{"compound": "ScZrCu4Al2", "space_group": "P4/mmm, tetragonal", "method": "r2SCAN", "unscreened plasma energy of the conduction electrons [eV]": 4.68, "lowest volume plasmon energy Ep [eV]": 14.83, "localised surface plasmon Q factor (−ε1/ε2) for 633 nm light": 0.01, "solar-weighted absorptance of an optically thick sample [%]": 48, "fraction of daylight transmitted by a 10-nm-thick film [%]": 36, "hyperbolic bandwidth [eV]": 0.00}
{"compound": "La8NiGa2", "space_group": "C2/m, monoclinic", "method": "r2SCAN", "unscreened plasma energy of the conduction electrons [eV]": 2.19, "minimum Drude plasma frequency over polarization directions [eV]": 1.87, "lowest volume plasmon energy Ep [eV]": 10.64, "localised surface plasmon Q factor (−ε1/ε2) for 633 nm light": 0.28, "solar-weighted absorptance of an optically thick sample [%]": 35, "fraction of daylight transmitted by a 10-nm-thick film [%]": 18}
{"compound": "VRuIrZn", "space_group": "F-43m", "method": "r2SCAN", "unscreened plasma energy of the conduction electrons [eV]": 2.08, "lowest volume plasmon energy Ep [eV]": 15.75, "solar-weighted absorptance of an optically thick sample [%]": 37, "fraction of daylight transmitted by a 10-nm-thick film [%]": 7, "absorptive part ε2 of the interband dielectric function averaged from 800 to 2500 nm": 20}
{"compound": "CaRh2Sn", "space_group": "P4/mmm, tetragonal", "method": "r2SCAN", "unscreened plasma energy of the conduction electrons [eV]": 3.14, "minimum Drude plasma frequency over polarization directions [eV]": 2.83, "lowest volume plasmon energy Ep [eV]": 11.37, "solar-weighted absorptance of an optically thick sample [%]": 44, "fraction of daylight transmitted by a 10-nm-thick film [%]": 24, "hyperbolic bandwidth [eV]": 0.00}
{"compound": "FePd6Ga", "space_group": "P4/mmm", "method": "r2SCAN", "unscreened plasma energy of the conduction electrons [eV]": 4.60, "minimum Drude plasma frequency over polarization directions [eV]": 4.54, "localised surface plasmon Q factor (−ε1/ε2) for 633 nm light": 0.32, "solar-weighted absorptance of an optically thick sample [%]": 34, "fraction of daylight transmitted by a 10-nm-thick film [%]": 16, "hyperbolic bandwidth [eV]": 0.00}
{"compound": "Sr3Ni7B2", "space_group": "R-3m, rhombohedral", "method": "r2SCAN", "unscreened plasma energy of the conduction electrons [eV]": 2.05, "minimum Drude plasma frequency over polarization directions [eV]": 1.75, "lowest volume plasmon energy Ep [eV]": 10.78, "localised surface plasmon Q factor (−ε1/ε2) for 633 nm light": 0.25, "solar-weighted absorptance of an optically thick sample [%]": 43, "fraction of daylight transmitted by a 10-nm-thick film [%]": 32}
{"compound": "Y6SnSe2S3", "space_group": "C2/m, monoclinic", "method": "r2SCAN", "unscreened plasma energy of the conduction electrons [eV]": 2.72, "minimum Drude plasma frequency over polarization directions [eV]": 2.35, "lowest volume plasmon energy Ep [eV]": 16.84, "localised surface plasmon Q factor (−ε1/ε2) for 633 nm light": 0.08, "solar-weighted absorptance of an optically thick sample [%]": 49, "fraction of daylight transmitted by a 10-nm-thick film [%]": 52}
{"compound": "Zr5Au3B", "space_group": "P6_3/mcm, hexagonal", "method": "r2SCAN", "unscreened plasma energy of the conduction electrons [eV]": 2.12, "minimum Drude plasma frequency over polarization directions [eV]": 1.31, "lowest volume plasmon energy Ep [eV]": 14.90, "localised surface plasmon Q factor (−ε1/ε2) for 633 nm light": 0.29, "solar-weighted absorptance of an optically thick sample [%]": 42, "fraction of daylight transmitted by a 10-nm-thick film [%]": 24}
{"compound": "CaNi4As2", "space_group": "R-3m, rhombohedral", "method": "r2SCAN", "unscreened plasma energy of the conduction electrons [eV]": 3.89, "minimum Drude plasma frequency over polarization directions [eV]": 1.31, "lowest volume plasmon energy Ep [eV]": 16.11, "localised surface plasmon Q factor (−ε1/ε2) for 633 nm light": 0.32, "solar-weighted absorptance of an optically thick sample [%]": 43, "fraction of daylight transmitted by a 10-nm-thick film [%]": 36}
{"compound": "Ti4AuC2S", "space_group": "P-6m2, hexagonal", "method": "r2SCAN", "unscreened plasma energy of the conduction electrons [eV]": 3.14, "minimum Drude plasma frequency over polarization directions [eV]": 2.56, "lowest volume plasmon energy Ep [eV]": 10.04, "localised surface plasmon Q factor (−ε1/ε2) for 633 nm light": 0.19, "solar-weighted absorptance of an optically thick sample [%]": 44, "fraction of daylight transmitted by a 10-nm-thick film [%]": 34}
{"compound": "Nb4SiBi2", "space_group": "I4/mcm, tetragonal", "method": "r2SCAN", "unscreened plasma energy of the conduction electrons [eV]": 3.12, "minimum Drude plasma frequency over polarization directions [eV]": 2.57, "lowest volume plasmon energy Ep [eV]": 19.06, "solar-weighted absorptance of an optically thick sample [%]": 46, "fraction of daylight transmitted by a 10-nm-thick film [%]": 20, "hyperbolic bandwidth [eV]": 0.00}
{"compound": "Ti4Ni2As3", "space_group": "Amm2", "method": "r2SCAN", "unscreened plasma energy of the conduction electrons [eV]": 1.85, "minimum Drude plasma frequency over polarization directions [eV]": 1.48, "lowest volume plasmon energy Ep [eV]": 20.18, "solar-weighted absorptance of an optically thick sample [%]": 46, "fraction of daylight transmitted by a 10-nm-thick film [%]": 26, "hyperbolic bandwidth [eV]": 0.00}
{"compound": "Sc3Pt3Al2", "space_group": "P6_3/mcm, hexagonal", "method": "r2SCAN", "unscreened plasma energy of the conduction electrons [eV]": 3.58, "lowest volume plasmon energy Ep [eV]": 14.49, "localised surface plasmon Q factor (−ε1/ε2) for 633 nm light": 0.16, "solar-weighted absorptance of an optically thick sample [%]": 42, "fraction of daylight transmitted by a 10-nm-thick film [%]": 31, "hyperbolic bandwidth [eV]": 0.00}
{"compound": "Y4ZrIr5", "space_group": "P4/mmm, tetragonal", "method": "r2SCAN", "unscreened plasma energy of the conduction electrons [eV]": 4.20, "minimum Drude plasma frequency over polarization directions [eV]": 3.37, "lowest volume plasmon energy Ep [eV]": 11.74, "localised surface plasmon Q factor (−ε1/ε2) for 633 nm light": 0.51, "solar-weighted absorptance of an optically thick sample [%]": 39, "fraction of daylight transmitted by a 10-nm-thick film [%]": 41}
{"compound": "La2IrPd3Sn4", "space_group": "P-4m2, tetragonal", "method": "r2SCAN", "unscreened plasma energy of the conduction electrons [eV]": 4.07, "minimum Drude plasma frequency over polarization directions [eV]": 2.85, "lowest volume plasmon energy Ep [eV]": 12.52, "localised surface plasmon Q factor (−ε1/ε2) for 633 nm light": 0.29, "solar-weighted absorptance of an optically thick sample [%]": 42, "fraction of daylight transmitted by a 10-nm-thick film [%]": 38}
{"compound": "LaIr3B2", "space_group": "P6/mmm, hexagonal", "method": "r2SCAN", "unscreened plasma energy of the conduction electrons [eV]": 3.95, "minimum Drude plasma frequency over polarization directions [eV]": 3.46, "lowest volume plasmon energy Ep [eV]": 14.01, "solar-weighted absorptance of an optically thick sample [%]": 47, "fraction of daylight transmitted by a 10-nm-thick film [%]": 21, "hyperbolic bandwidth [eV]": 0.00}
{"compound": "Zr2ZnSi2", "space_group": "C2/m, monoclinic", "method": "r2SCAN", "unscreened plasma energy of the conduction electrons [eV]": 2.20, "minimum Drude plasma frequency over polarization directions [eV]": 1.94, "lowest volume plasmon energy Ep [eV]": 17.42, "solar-weighted absorptance of an optically thick sample [%]": 46, "fraction of daylight transmitted by a 10-nm-thick film [%]": 23, "hyperbolic bandwidth [eV]": 0.00}
{"compound": "Rb3PtP2", "space_group": "C2/c, monoclinic", "method": "r²SCAN+rVV10", "unscreened plasma energy of the conduction electrons [eV]": 1.95, "minimum Drude plasma frequency over polarization directions [eV]": 0.20, "lowest volume plasmon energy Ep [eV]": 1.06, "transparency window width above the plasmon energy [eV]": 0.00, "solar-weighted absorptance of an optically thick sample [%]": 74, "fraction of daylight transmitted by a 10-nm-thick film [%]": 62}
{"compound": "La2Ir4Sn3Sb", "space_group": "P-4m2, tetragonal", "method": "r2SCAN", "unscreened plasma energy of the conduction electrons [eV]": 3.26, "minimum Drude plasma frequency over polarization directions [eV]": 1.42, "lowest volume plasmon energy Ep [eV]": 14.39, "solar-weighted absorptance of an optically thick sample [%]": 46, "fraction of daylight transmitted by a 10-nm-thick film [%]": 30, "hyperbolic bandwidth [eV]": 0.00}
{"compound": "Ti2NbFe5B2", "space_group": "P4/mbm, tetragonal", "method": "r2SCAN", "unscreened plasma energy of the conduction electrons [eV]": 1.97, "minimum Drude plasma frequency over polarization directions [eV]": 1.79, "lowest volume plasmon energy Ep [eV]": 16.86, "solar-weighted absorptance of an optically thick sample [%]": 43, "fraction of daylight transmitted by a 10-nm-thick film [%]": 11, "hyperbolic bandwidth [eV]": 0.00}
{"compound": "Y2Ti2Ge2C", "space_group": "I4/mmm, tetragonal", "method": "r2SCAN", "unscreened plasma energy of the conduction electrons [eV]": 2.22, "minimum Drude plasma frequency over polarization directions [eV]": 2.15, "lowest volume plasmon energy Ep [eV]": 16.50, "solar-weighted absorptance of an optically thick sample [%]": 51, "fraction of daylight transmitted by a 10-nm-thick film [%]": 24, "hyperbolic bandwidth [eV]": 0.00}
{"compound": "LaYRhPd", "space_group": "Amm2, orthorhombic", "method": "r2SCAN", "unscreened plasma energy of the conduction electrons [eV]": 3.96, "minimum Drude plasma frequency over polarization directions [eV]": 3.33, "lowest volume plasmon energy Ep [eV]": 10.74, "solar-weighted absorptance of an optically thick sample [%]": 45, "fraction of daylight transmitted by a 10-nm-thick film [%]": 24, "hyperbolic bandwidth [eV]": 0.00}
{"compound": "LaNi2GaGe", "space_group": "P4/nmm, tetragonal", "method": "r2SCAN", "unscreened plasma energy of the conduction electrons [eV]": 4.38, "minimum Drude plasma frequency over polarization directions [eV]": 3.51, "lowest volume plasmon energy Ep [eV]": 14.45, "localised surface plasmon Q factor (−ε1/ε2) for 633 nm light": 0.32, "solar-weighted absorptance of an optically thick sample [%]": 41, "fraction of daylight transmitted by a 10-nm-thick film [%]": 35}
{"compound": "ScPdGe", "space_group": "Pnma, orthorhombic", "method": "r2SCAN", "unscreened plasma energy of the conduction electrons [eV]": 3.18, "minimum Drude plasma frequency over polarization directions [eV]": 2.60, "lowest volume plasmon energy Ep [eV]": 15.60, "solar-weighted absorptance of an optically thick sample [%]": 49, "fraction of daylight transmitted by a 10-nm-thick film [%]": 28, "hyperbolic bandwidth [eV]": 0.00}